Calculated properties

| formula | method | work of separation [J/m²] | shortest distance across [Å] | interface dipole [eV] |
|---|---|---|---|---|
| Zn2SiO4(11-20)/Cs2O(0001) junction | r2SCAN+rVV10 | 0.517 | 2.90 | 2.82 |